Simulation summary

r2SCAN on r2SCAN+rVV10 geometries predicts that a slab model of the monoclinic ZrO$_{2}$ (011) surface (P21/c, free-standing, 5 cation layers) (bare) (remark: not checked against measurements) has a γ$_{surf}$ (mean of both faces) of 1.73 J/m^2, an energy with respect to the bulk monoclinic (P21/c) phase of 818.4 meV per cation and a size of the vacuum-level shift from one face to the other of 0.38 eV.